First-principles data

[r2SCAN] Ti3Pt12Cu in P4/mmm: ΔE_f = -0.76 eV/atom
[HSE06] Ba2Sc3GaO8 in P3: ΔE_f = -3.03 eV/atom
[TM] CdZr3S in Cmcm (remark: doubtful: it includes the strain energy of another functional's geometry): ΔE_f = -0.77 eV/atom
[HSE06] Nb2Ru in I4/mmm (remark: doubtful: it includes the strain energy of another functional's geometry): ΔE_f = -0.32 eV/atom